When NaMn3V4O12 (C2/m) is calculated with r2SCAN+U, the atomic volume is 9.9 Å³ per atom. When Rb3Ru2Br9 (P63/mmc) is calculated with r2SCAN+rVV10, the theoretical minimum vertical gap between the valence and conduction bands is 0.59 eV. We ran r2SCAN+rVV10 on Sr3SnSe4 (P4/mmm) and found that its E_form is -1.89 eV per atom. When Y3Au4Al4 (Immm) is calculated with r2SCAN meta-GGA, the 4d orbital population per Y atom (occupied states) is 2.1, the centroid of the occupied Y 4d PDOS (EF = 0) is -2.37 eV, the 5d orbital population per Au atom (occupied states) is 9.6, the centroid of the occupied Au 5d PDOS (EF = 0) is -5.30 eV, the 3p orbital population per Al atom (occupied states) is 2.5 and the centroid of the occupied Al 3p PDOS (EF = 0) is -2.81 eV. We ran r2SCAN meta-GGA on Zr2Pd4GaAl (P-3m1) and found that its Fermi-level DOS projected onto Zr 4d orbitals (per eV per Zr atom) is 1.11, its Fermi-level DOS projected onto Pd 4d orbitals (per eV per Pd atom) is 0.17, its Fermi-level DOS projected onto Ga 4s orbitals (per eV per Ga atom) is 0.028, its Fermi-level DOS projected onto Ga 4p orbitals (per eV per Ga atom) is 0.79 and its Fermi-level DOS projected onto Al 3p orbitals (per eV per Al atom) is 0.86. We ran r2SCAN+rVV10 on NiCoTe4 (P2/m) and found that its interband contribution to ε2 at 3 eV is 11 and its interband contribution to ε2 at 5 eV is 6.6. We ran r2SCAN+rVV10 on ReH2Cl6 (C2/c) and found that its electron DOS effective mass is 18 m0, its conduction band effective density of states Nc at 300 K is 1.9e+21 per cm³, its gap to the next-higher conduction band in the same spin channel is 0.01 eV, its mh* (DOS) is 15 m0, its effective density of states in the valence band at 300 K is 1.4e+21 per cm³ and its spacing between the uppermost valence band and the next one of like spin is 0.05 eV. We ran r2SCAN meta-GGA on Cu7Sn (Fm-3m) and found that its L* is 84, its colour parameter a* is 4, its yellowness (b*) is 7 and its C* (CIELAB color) is 8. When EuCuOSe (P4/nmm) is calculated with r2SCAN meta-GGA, the resistivity × MFP, worst axis is 77.3 ×10⁻¹⁶ Ω m² and the transport spin polarization is -14 %. When Y3ZnGa (Cmcm) is calculated with r2SCAN meta-GGA, the modulus of rigidity (G) is 38.4 GPa, the Young's modulus is 95.0 GPa, the Poisson's ratio is 0.24, the ρ is 5.36 g/cc, the K is 59.9 GPa and the universal elastic anisotropy (AU) is 0.63. When Ac2O2Te (I4/mmm) is calculated with r2SCAN meta-GGA, the bulk modulus B is 65 GPa. We ran r2SCAN meta-GGA on α-Hf2O(PO4)2 (C2/m) and found that its Bader volume averaged over Hf sites is 10.0 Å^3, its Bader volume averaged over P sites is 2.7 Å^3 and its Bader volume averaged over O sites is 15.8 Å^3. When MnAuTe4 (C2/m) is calculated with r2SCAN+rVV10, the resistivity × MFP, worst axis is 37.6 ×10⁻¹⁶ Ω m² and the transport spin polarization is 31 %. When CaCr6Ge6 (Amm2) is calculated with r2SCAN meta-GGA, the largest spin magnetic moment in an atom-centered sphere is 2.95 μB. When Ca2Pt2Sn (C2/c) is calculated with r2SCAN meta-GGA, the bulk modulus B is 80 GPa. We ran r2SCAN meta-GGA on SrMg5Cu2 (Immm) and found that its modulus of rigidity (G) is 20.9 GPa, its Young's modulus is 53.6 GPa, its Poisson's ratio is 0.28, its ρ is 3.08 g/cc, its K is 41.2 GPa and its universal elastic anisotropy (AU) is 0.97. When MgAg3Zn8 (P3m1) is calculated with r2SCAN meta-GGA, the Bader volume averaged over Mg sites is 6.2 Å^3, the Bader volume averaged over Ag sites is 19.3 Å^3 and the Bader volume averaged over Zn sites is 14.8 Å^3. When Sc6Ni16Si7 G-phase is calculated with r2SCAN meta-GGA, the magnetization M is 0.03 μB/atom. We ran HSE06 hybrid DFT on Cs2LiAlAs2 (Ibam) and found that its theoretical minimum vertical gap between the valence and conduction bands is 2.26 eV and its theoretical SOC-corrected band gap is 2.13 eV. We ran r2SCAN meta-GGA on Nb4ZnC2S (P-6m2) and found that its modulus of rigidity (G) is 104 GPa, its Young's modulus is 261 GPa, its Poisson's ratio is 0.26, its ρ is 7.25 g/cc, its K is 177 GPa and its universal elastic anisotropy (AU) is 0.38. We ran r2SCAN meta-GGA on LaFe2Ga2B (P4/mmm) and found that its resistivity × MFP, worst axis is 68.2 ×10⁻¹⁶ Ω m². When Sc4In3Al (P4/mmm) is calculated with r2SCAN meta-GGA, the Fermi-level DOS projected onto Sc 3d orbitals (per eV per Sc atom) is 0.80, the Fermi-level DOS projected onto In 5s orbitals (per eV per In atom) is 0.018, the Fermi-level DOS projected onto In 5p orbitals (per eV per In atom) is 0.19 and the Fermi-level DOS projected onto Al 3p orbitals (per eV per Al atom) is 0.16. When HfTi2Se4 (C2/m) is calculated with r2SCAN meta-GGA, the NN Ti–Se separation is 2.55 Å and the NN Hf–Se separation is 2.65 Å. When AcRu2B2 (Fddd) is calculated with r2SCAN meta-GGA, the average Bader charge of Ac is 1.71 e, the average Bader charge of Ru is -0.48 e and the average Bader charge of B is -0.38 e.